r2SCAN+rVV10 gives KTeOF5 in P1 a density ρ of 4.00 g/cm^3, a decomposition energy (negative if stable) of 2 meV atom⁻¹ and a cohesion energy of 3.63 eV atom⁻¹.

r2SCAN gives Zn8Ga4TaSb3N16 in P1 a density ρ of 6.57 g/cm^3, a decomposition energy (negative if stable) of 26 meV atom⁻¹ and a cohesion energy of 3.87 eV atom⁻¹.